{"formula": "Hg2GeTe4", "sg": "Pc", "xc": "r²SCAN+rVV10", "bulk modulus [GPa]": 32}
{"formula": "Gd2ZrO5", "sg": "Cmcm", "xc": "DFT-r2SCAN", "density [g/cm³]": 6.23, "energy above competing phases [meV/atom]": 54, "cohesive energy [eV/atom]": 7.20}
{"formula": "GaSiTe2", "sg": "P3m1", "xc": "r²SCAN+D4", "formation energy [eV/atom]": 0.0}
{"formula": "Y2ScAlO", "sg": "P4/mmm", "xc": "DFT-r2SCAN", "net magnetic moment [μB/atom]": 0.0}
{"formula": "Co4RuBe20Al4Si", "sg": "R3m", "xc": "DFT-r2SCAN", "formation energy [eV/atom]": -0.3}
{"formula": "alpha-quartz germania", "sg": "P3_121", "experiment": "band gap 6.6 eV (hexagonal, quartz type), density 4.23 g/cm³ (trigonal, C8 type)", "xc": "B3LYP", "calculated least direct gap [eV]": 5.62, "density [g/cm³]": 3.98, "energy above competing phases [meV/atom]": 7}
{"formula": "Mg2GeS4", "sg": "Imma", "xc": "r²SCAN+rVV10", "electrons' distance to the next band at their edge [eV]": 0.14, "holes' least distance to the next band, among the states near their edge [eV]": 0.05, "hole mass in the lightest direction [mₑ]": 0.46, "hole mass in the heaviest direction [mₑ]": 10.31, "distance from the holes' edge to the other spin's [eV]": 0.00, "holes' distance to the next band at their edge [eV]": 0.33}
{"formula": "Cu2Hg3Ga2S2Cl6", "sg": "P-1", "xc": "HSEsol", "static dielectric constant": 8}